Computed values

Compound & Symmetry & Method & Remark & Result \\
\hline
Be$_2$MgTe$_3$ & Cmc2$_1$, orthorhombic & an optimally tuned hybrid with spin-orbit coupling & - & computed VBM–CBM gap 3.46 eV \\
cuprostibite (dicopper antimonide) & - & r2SCAN meta-GGA & another defect is cheaper & energy cost of the most favourable interchange of two atoms of different species 1.41 eV \\
ReLa$_2$O$_5$ & I4/m, tetragonal & GGA-PBEsol & - & volume per atom 14.7 Å³ per atom \\
Al$_3$FeLu$_2$(01$\bar{1}$5) slab & R$\bar{3}$m, rhombohedral & r2SCAN meta-GGA & - & surface energy γ 1.67 J m⁻² \\
InRb$_2$Ge$_4$As$_7$ & Pmn2$_1$, orthorhombic & r2SCAN+rVV10 & - & shear modulus 16 GPa; elastic modulus 41 GPa \\
HfTl$_2$Te$_3$ & P2$_1$/m, monoclinic & r2SCAN meta-GGA & - & ε$_∞$ (r2SCAN) 11.59 \\
AuSrO$_2$ & C2/m, monoclinic & r2SCAN meta-GGA & - & volume per atom 15.8 Å³ per atom \\
Mg2V2O7 & P-1 & HSE06 hybrid DFT & - & computed direct gap E$_g$^dir 4.34 eV \\